[rev-vdW-DF2] Bi₄P₂Te₃ (P3̄m1): volume = 30 Å³/atom
[r²SCAN] Bi2Nb3S6 (P63/mcm): volume = 23 Å³/atom